Simulation summary

Crystal	Symmetry	Case	Functional	Surface energy [J/m²]
ScCoPtGa	F-43m	(110) surface, 6.5 Å film	PBEsol	1.59
monoclinic Bi2 O2 S3 Sr2 (010)	C2/m	4.0 Å slab	r²SCAN	0.46
RhZn2Ga	P63/mmc	(0001) surface, 11.9 Å film	r²SCAN	1.15
hexagonal H1 S1 Sc1 (11-20)	P-6m2	8.7 Å slab	PBEsol	1.41